Within r2SCAN+rVV10 shifted to the HSE06 gap, ZrNAt in Pmmn, No. 59 is found to have a real part of the refractive index for E ∥ a at 589 nm of 3.08, a n (E ∥ b, λ = 589 nm) of 2.58 and a refractive index n in the crystallographic c direction at λ = 589 nm of 2.63.
KCrSn₂Cl₈ in P1̄, No. 2 was studied in r2SCAN+U+rVV10 shifted to the HSE06 gap, where its refractive index n at 42° from [100] (λ = 589 nm) equals 2.01, its n (λ = 589 nm, E at 15° to c) equals 2.05 and its refractive index for 589 nm light polarised at an angle of 48° to the b-axis equals 2.11.